[RPBE] W-doped Σ7 (213̄0)[0001] symmetric tilt grain boundary of hcp Ru, solute concentration at the boundary of 1 atom/0.61 nm² (remark: the same calculation in r2SCAN missed its lab check): segregation energy from a substitutional site in bulk Ru (negative if bound) (most stable site) = -0.30 eV